r2SCAN gives Sn-site Ga (next to 1 C) in Sn2CGe (Cm) (on 1 of 18 sublattice sites) a substitution energy of -0.7 eV.
RPBE predicts that Mo has a density of states N(E) averaged over approximately EF ± 0.2 eV of 0.604 states/eV per atom and a Fermi-surface average of vF of 8.176 10⁵ m/s.
PBE gives the (001) surface of rutile HfO2 (P42/mnm) (8.0 Å film) (remark: doubtful: it includes the strain energy of another functional's geometry) a surface formation energy of 2.0 J/m².
r²SCAN+D3(BJ) predicts that a 2D sheet of 1T'-MoTe2 (1 ML) (remark: doubtful: the average over energy may be far from the value at the Fermi level itself, and can even change the other way) has a density of states N(E) averaged over approximately EF ± 0.2 eV of 0.175 states/eV per atom.
vdW-DF predicts that Y-site Hf in cubic Laves phase Ir2Y (on 1 of 8 sublattice sites) (remark: doubtful: it includes the strain energy of another functional's geometry) has a substitution energy of 0.8 eV.
PBEsol predicts that the (0001) surface of Lu (P63/mmc) (10.7 Å film) has a work function Φ of 3.4 eV. Measurements on Lu (hcp, P63/mmc) find a work function of 3.3 eV.
EAM (force field) predicts that a (110) slab of NiCo2Fe3 (P4/mmm) (8.0 Å thick film) has a surface formation energy of 1.7 J/m².
PBEsol gives the (111) surface of Cs2HfCl6 (Fm-3m) (11.9 Å film) an average nearest-neighbor distance of 2.694 angstrom, a slab thickness d between the centres of the outermost atoms of 8.809 angstrom and a minimum atomic pair distance r_min of 2.428 angstrom.
r²SCAN+SOC predicts that neutral Zr on the Hf site in Nb4ZrHf3N8 (P-6m2) (32-atom supercell, referenced to the pure elements) (remark: doubtful: it includes the strain energy of another functional's geometry) has a formation energy E_f of -0.1 eV.
PBE predicts that a neutral vacancy on the O sublattice (3-fold site) in Al2GaInO6 (R3) (40-atom supercell, referenced to the pure elements) has a formation energy E_f of 4.8 eV.
r2SCAN gives a (100) slab of Os2LaSi2 (I4/mmm) (8.4 Å thick film) a density of states N(E) averaged over approximately EF ± 0.2 eV of 0.824 states/eV per atom.
LDA predicts that a (0001) slab of Fe2O3 (R-3c) (6.6 Å thick film) has a work function Φ of 4.6 eV. As measured, it has a work function of 5.4 eV (α, single crystal, (0001) face, polished and annealed).